We ran WC on Na₄Ag₄SeSTe₂ in I4mm, tetragonal (remark: doubtful: it includes the strain energy of another functional's geometry) and found that its ΔE$_{mix}$ vs. P4mm Na$_2$Ag$_2$SeTe and P4mm Na$_2$Ag$_2$STe is 0.547 meV atom⁻¹.